crystal  symmetry  functional  energy of formation [eV per atom]
ZnGeAsP  I212121  DFT-HSE06  -0.25